TaN (tantalum nitride) [I4$_1$md] was studied in DFT (PBEsol), where its calculated largest energy gap near the Fermi level equals 0.546 eV and its calculated energy separation between the highest filled and lowest empty states equals 0.546 eV. Experiment gives TaN (ε, hexagonal B35) a band gap of 0 eV (a metal, no gap).
Within M05-2X, FeAl$_3$ (iron trialuminide) [P4$_2$/mnm] is found to have a calculated largest energy gap near the Fermi level of 2.268 eV and a calculated energy separation between the highest filled and lowest empty states of 2.268 eV.
Ga$_2$S$_2$Se [I4$_1$md] was studied in AK13, where its calculated largest energy gap near the Fermi level equals 3.515 eV and its calculated energy separation between the highest filled and lowest empty states equals 3.515 eV.
The neutral B self-interstitial in InAl$_2$B$_3$N$_6$ [Cm] (36-atom simulation cell) was studied in HSE12s, where its calculated largest energy gap near the Fermi level equals 1.196 eV, its calculated energy separation between the highest filled and lowest empty states equals 0.206 eV, its net magnetic moment of the simulation cell (spin only) equals 0.994 μB and its largest atomic spin magnetic moment equals 0.269 μB.
Within HSE12s, V substituting for Cu in 3R β-CuCNS [R3m] (6.25% V) (remark: doubtful) is found to have a calculated largest energy gap near the Fermi level of 1.920 eV. Experiment gives CuCNS (β, R3m) an optical gap of 3.6 eV (p-type, absorption edge at 345 nm, diffuse reflectance).
The neutral Sb vacancy in Sn$_2$Sb$_2$Se$_5$ [P$\bar{3}$m1] (36-atom simulation cell) was studied in hybrid DFT (HSE06), where its calculated largest energy gap near the Fermi level equals 0.379 eV and its calculated energy separation between the highest filled and lowest empty states equals 0.000 eV.
Within DD-RSH-CAM, In$_5$AlP$_2$As$_4$ [P3m1] is found to have a calculated largest energy gap near the Fermi level of 0.859 eV and a calculated energy separation between the highest filled and lowest empty states of 0.859 eV.
Sn replacing Ga in NaGaGeO$_4$ [I$\bar{4}$] (1 in every 5 substituted) was studied in hybrid DFT (HSE06), where its calculated largest energy gap near the Fermi level equals 3.574 eV, its calculated energy separation between the highest filled and lowest empty states equals 0.555 eV, its net magnetic moment of the simulation cell (spin only) equals 1 μB and its largest atomic spin magnetic moment equals 0.143 μB.